DFT results

Task: estimate the transition-state theory on rev-vdW-DF2 result for a single F adatom on monolayer 1T-SnS2 (remark: the same calculation in r2SCAN+rVV10 missed its lab check on barriers; the program warned about an electronic state; the prefactor is assumed, and may be tenfold off).
Answer: adatom hop rate per path along the easy diffusion direction at 25 °C 820000 s⁻¹, adatom hop rate per path along the easy diffusion direction at 100 °C 2.5e+07 s⁻¹, adatom hop rate per path along the easy diffusion direction at 250 °C 1.3e+09 s⁻¹ and adatom hop rate per path along the easy diffusion direction at 400 °C 1.3e+10 s⁻¹

Q: What does transition-state theory on RPBE//r2SCAN+rVV10 give for the reaction S-H* + WF6 → S-WF5* + HF (first ligand exchange) on zinc-blende ZnS(110) with 1 ML H2S relative to surface Zn, 1/3 ML of it dissociated into SH and H (1.22 nm² cell) (remark: r2SCAN+rVV10 missed its lab check on barriers; the reference surface relaxed to a lower form)?
A: The log10 of the rate in s⁻¹ per unoccupied site for gas-phase reactant at 1 Torr crossing the barrier at 100 °C is -21.0, the log10 of the rate in s⁻¹ per unoccupied site for gas-phase reactant at 1 Torr crossing the barrier at 200 °C is -16.5, the log10 of the rate in s⁻¹ per unoccupied site for gas-phase reactant at 1 Torr crossing the barrier at 300 °C is -13.5 and the log10 of the rate in s⁻¹ per unoccupied site for gas-phase reactant at 1 Torr crossing the barrier at 400 °C is -11.3.

Task: estimate the LAK with a full core hole on r2SCAN geometries result for an O atom (neighbours Zn at 2.04 Å (which has 5 O), In at 2.08 Å (5 O), In at 2.14 Å (6 O), Zn at 2.22 Å (5 O)) in amorphous In-Zn oxide (In:Zn = 2:1) (defect-free, quenched sample 1, 1 eV broadening, energy scale calibrated to ZnO's measured peak) (remark: not checked against measurements; a learned potential made the glass).
Answer: O K-edge absorption cross section at the 1st of 5 peaks 0.67 Mb, O K-edge absorption cross section at the 2nd of 5 peaks 0.85 Mb, O K-edge XANES peak cross-section (peak 3 of 5) 0.64 Mb, peak absorption cross section σ_peak at the oxygen K edge (4th peak out of 5) 0.57 Mb and peak absorption cross section σ_peak at the oxygen K edge (5th peak out of 5) 0.41 Mb

Q: What does LC-ωPBE-D3(BJ)/SMD//B3LYP-D4 give for HO2⁻ cleavage of the Si–N bond in Si(NHSiH3)(OH)2–NHSiH3 (Si3N4 cluster model) in aqueous solution, without O–O bond scission (3 further explicit waters, etchant at 1 mol/L, associative path) (remark: this method missed its lab check; ωB97M-V's Si-N barriers are far below those from measured etch rates)?
A: The free energy of activation ΔG_act (25 °C, max. rise from reactants or any prior minimum) is 59.2 kJ mol⁻¹ and the log10 of the pseudo-first-order Eyring rate constant per bond in s⁻¹ at 25 °C and 1 mol/L etchant is 2.4.

Task: estimate the HSE06 on r2SCAN geometries result for an In atom (bonded to 6 O; 3.96 Å from the defect) at interstitial H (charge +1; as a hydroxyl; nearest metals Zn at 2.5 Å, In at 2.6 Å, In at 2.6 Å, In at 3.3 Å and Zn at 3.4 Å) in amorphous In-Ga-Zn oxide (In:Ga:Zn = 4:1:1) (remark: such values missed their lab check, which had only other elements; a learned potential made the glass).
Answer: C_Q(¹¹⁵In) 188 MHz

Q: What does RPBE on r2SCAN geometries give for interstitial Fe in Zr (space group P63/mmc) (remark: not checked against measurements)?
A: The solution energy of Fe relative to bulk Fe is 0.99 eV.

Task: estimate the PBEsol result for adsorbed atomic N on the (100) surface of titanium nitride (space group Fm-3m) (unreconstructed, with the step along [010], on the vicinal (501) surface with terraces 10.5 Å wide, one N per 8.4 Å of step) (remark: the same calculation in r2SCAN+rVV10 missed its lab check).
Answer: step binding energy (most stable step site vs. most stable terrace site, positive if the step is favored) 1.57 eV, change in step energy per unit length on moving N from the terrace to the step -187 meV/Å, log10 of the step-to-terrace site occupancy ratio (most stable site of each, dilute Boltzmann estimate at 25 °C) 26.6, log10 of the step-to-terrace site occupancy ratio (most stable site of each, dilute Boltzmann estimate at 200 °C) 16.7 and log10 of the step-to-terrace site occupancy ratio (most stable site of each, dilute Boltzmann estimate at 400 °C) 11.8

Q: What does r2SCAN+rVV10 with HSE06 band edges give for a Ge atom occupying a Mg lattice site in ordered Mg0.75Cd0.25Te (space group P-43m) (an ordered alloy) (remark: a further charge may be stable)?
A: The upper limit of the stable charge-state range is 2 e and the lowest thermodynamically stable charge state is 0.00 e.

Task: estimate the r2SCAN result for a Cr atom occupying a Si lattice site in cobalt disilicide (space group Fm-3m) (rich limits set by the pure elements or spontaneous vacancies, ignoring other compounds) (remark: not checked against measurements).
Answer: dissolution energy of Cr from bulk Cr (Co-rich) 0.29 eV and dissolution energy of Cr from bulk Cr (Si-rich) 0.91 eV

Q: What does r2SCAN with half a core hole give for a hydroxyl's O at interstitial H (charge +1) in amorphous Ga-Zn oxide (Ga:Zn = 1:2) (remark: such values missed their lab check; a learned potential made the glass; most sites include a lasting rearrangement of the glass)?
A: The centroid shift of the O K-edge X-ray absorption, same atom with versus without the defect, mean over 3 sites bonded to 2 Zn is 1.45 eV and the centroid shift of the O K-edge X-ray absorption, same atom with versus without the defect, mean over 9 sites bonded to 3 Zn is 1.30 eV.

Q: What does r2SCAN give for Ru-segregated Rh(111)/TiN(001) coincidence interface (one solute atom per 1.00 nm², matched at 16:11 surface cells, rotated by 4.3°, TiN strained by 2.4% and -0.8%) (remark: this method missed its lab check; an idealized interface, with no sites tried inside the TiN; the host has moments that may be an artifact)?
A: The ΔW_sep per solute atom (Rice-Wang), solute on the Rh fracture surface, negative for embrittlement is -0.10 eV and the areal change in interface separation energy caused by the solute, solute left on the Rh surface is -0.02 J m-2.

Task: estimate the r2SCAN result for a Be atom occupying a Si lattice site in zinc blende silicon carbide (net spin 1 μB at charge -1 and 0 μB at charge -2).
Answer: total mass-weighted distortion ΔQ (-1/-2) 1.06 amu^½ Å and maximum displacement of any atom between the q = -1 and q = -2 geometries 0.23 Å

Task: estimate the r2SCAN result for Ir interstitial migration in nickel disilicide (space group Fm-3m).
Answer: Q_B(Ir, TS) from Bader charge analysis -1.92 e, Ir magnetic moment at the saddle point 0 μ_B, relaxation volume ΔV_rel at the transition state 18.6 Å^3, shortest Ir-Si interatomic distance at the saddle point 2.24 Å and shortest Ir-Ni interatomic distance at the saddle point 2.46 Å

Task: estimate the ωB97X-V result for the pre-reaction complex of the gas-phase oxidative addition Ru(CO)3 + SiHCl3 → RuH(SiCl3)(CO)3 (singlet).
Answer: r_Si–H (bond cleaved in the reaction) 1.46 Å, Si–H Mayer BO (bond cleaved in the reaction) 0.95, r(Ru–Si) for the bond made in the reaction 3.07 Å, Mayer bond order of the new Ru–Si bond made by the reaction 0.09, r(Ru–H) for the bond made in the reaction 3.44 Å and Mayer bond order of the new Ru–H bond made by the reaction 0.00

Q: What does RPBE on r2SCAN+rVV10 geometries give for a shorted capacitor with a tetragonal BaTiO3 (001) ferroelectric layer (P4mm) on SrRuO3(001) with SrO termination and under Al(001) (17 cation planes thick, ending in TiO2, cubic perovskite SrRuO3 and fcc Al strained to fit the film, abrupt single-domain model, polarized away from the top interface) (remark: not checked against measurements; an electrode reconstructed; sensitive to spin; carriers spilled into the film in r2SCAN+rVV10, so barriers and fields reflect a pinned band edge, not the interface)?
A: The out-of-plane E-field in the film (negative if depolarizing) is 1.1 MV/cm.

Q: What does HSE06 on r2SCAN geometries give for an O atom (bonded to 3 Ga; 2.85 Å from the defect) at interstitial H (charge -1; as H on metal; nearest metals Ga at 1.5 Å, Ga at 2.6 Å, Ga at 2.6 Å, In at 2.9 Å and Zn at 3.2 Å) in a-InGaZnO (In:Ga:Zn = 1:4:1) (remark: such values missed their lab check; a learned potential made the glass; usually not the lowest form at this charge; includes a lasting rearrangement of the glass; the sign means little, as η is near 1)?
A: The ¹⁷O quadrupolar coupling constant C_Q is 5.00 MHz.

Task: estimate the PBEsol on HSE06 geometries result for N on B's site next to interstitial H in h-BN (space group P63/mmc) (at the measured lattice, charge 0, spin 1/2, about Cs symmetry, nucleus: B with 3 N at 1.43 to 1.44 Å, 2.44 Å from the atom with the most spin, mean of 2 alike).
Answer: isotropic ¹¹B hyperfine coupling constant 12.2 MHz, A_dip(¹¹B) (A∥ = A_iso + 2A_dip) 2.68 MHz, ¹¹B quadrupolar coupling constant C_Q 3.34 MHz and local spin population from Voronoi analysis 0.020 electrons

Q: What does HSE06 give for an O vacancy with added 2 F near the interface of SiO2 on Si0.75Ge0.25(001) strained to Si (5.6 Å into the amorphous SiO2 from interface 1) (remark: one site in one model; its depth differs with its charge; not checked against measurements)?
A: The ΔE_rxn for passivation at E_F = (E_C + E_V)/2 of Si0.75Ge0.25 (molecular F2 reservoir, negative = exothermic) is -9.51 eV and the passivation reaction energy (negative if exothermic) from 2 HF, releasing H2 (Fermi level at mid-gap of Si0.75Ge0.25) is -3.70 eV.

Task: estimate the r2SCAN result for monolayer α-In2Se3-type Ga2Se2Te whose planes run Se, Ga, Se, Ga, Te from the bottom (the polar form is the one with its fourfold metal below, in a form with the polarity reversed, on its own relaxed lattice) (remark: not checked against measurements; the gap closes away from the polar form, so it's sensitive to the k-mesh).
Answer: total-energy difference E − E(polar) 17.96 meV per 5-atom cell

Task: estimate the HSE06 result for a Pb atom occupying a Cd lattice site in hexagonal cadmium selenide (remark: a further charge may be stable; a charge may not be stable).
Answer: upper limit of the stable charge-state range 2 e

Q: What does RPBE//rev-vdW-DF2 give for the reaction Al(CH3)2(Cp)* → Al(CH3)2* + (Cp)* on Al-terminated NiAl(100) (remark: this method puts whole depositions too far uphill; an adsorbate's ring lies on the surface, and has nearly left its metal)?
A: The reaction energy for separately adsorbed reactants and products is -0.81 eV.

Q: What does r2SCAN+rVV10 give for polar orthorhombic (Pca21) Hf0.5Zr0.5O2 ((101) film at -3% biaxial strain, one quasi-random Hf16Zr16O64 cell, uniform polarization reversal through the tetragonal structure)?
A: The transition-state cell volume normalized per cation site is 32.72 Å^3 and the calculated bandgap energy (at the transition state) is 4.8 eV.

Q: What does LAK on r2SCAN geometries give for As-substituted ZnO (P63mc, Zn-site dopant fraction 6.25%, dopant concentration 2.6×10²¹ cm⁻³) (periodic array of neutral dopants, at the undoped r2SCAN lattice, site symmetry m, no spin-orbit coupling) (remark: not checked against measurements; the Fermi level is uncertain)?
A: The Fermi energy E_F above the conduction-band minimum (CBM) is 1.213 eV.

Q: What does r2SCAN+rVV10 give for an O atom (in C13H17O4Zr; bonded to C and Zr; accepting 2 H bonds from O) of the adsorbed product of the step O-Zr(MeCp)2(OMe)* + O3 → O-Zr(MeCp)(OMe)(MeCpO3)* (earlier: Zr(MeCp)2Me(OMe) binds at O-H and loses Me as CH4) on α-cristobalite SiO2(101) with 4.9 Q³ silanols/nm² (coverage 0.61 per nm²) (remark: the product may have lower forms)?
A: The r(O-C) is 1.43 Å, the r(O-Zr) is 2.00 Å, the length of the shortest hydrogen bond accepted from O (H to acceptor) is 1.80 Å and the height h above the top non-H atom of the adsorbate-free slab is 1.6 Å.